Simulation summary

Formula & Space group & Method & Result \\
\hline
Mg$_2$HfIn & P4/mmm, no. 123 & r²SCAN & interband imaginary permittivity ε″ at 0.5 eV 28; interband imaginary permittivity ε″ at 0.75 eV 23; interband imaginary permittivity ε″ at 1 eV 25; interband imaginary permittivity ε″ at 1.25 eV 27; interband imaginary permittivity ε″ at 1.5 eV 25; interband imaginary permittivity ε″ at 2 eV 19 \\
La$_3$Mo$_4$O$_{16}$F & P$\bar{1}$, no. 2 & r²SCAN & m$_e$* at 20° from [110] 4.3 m_e; m$_e$* at 19° from [1$\bar{1}$0] 12 m_e \\
KAgSbSe$_3$ & P2$_1$/m, no. 11 & r²SCAN+rVV10 & density of states at the Fermi energy including spin-orbit interaction 0.59 per eV per atom \\
Ba$_5$Mg$_4$Zn$_4$ & I4/m, no. 87 & r²SCAN & shortest Mg–Zn bond length 2.82 angstrom; shortest Ba–Zn bond length 3.38 angstrom \\